Simulation summary

mBEEF gives V2O (P-3m1) (on the lattice of Ti2O) a density of states within about 0.2 eV of the Fermi energy of 1.406 states/eV per atom and a mean magnitude of the group velocity on the Fermi surface of 2.426 10⁵ m/s. r2SCAN gives indium orthoniobate (P2/c, monoclinic) (remark: doubtful) a hole eff. mass (directional harmonic avg.) of 1.973 m0. PBEsol predicts that Sn4MgS5 (I4/m, tetragonal) has an effective mass of electrons of 0.19 m0. PBEsol gives BiInAuNi3 (P-6m2, hexagonal) a lowest optical phonon frequency at Γ (imaginary shown as negative) of -51.18 cm^-1.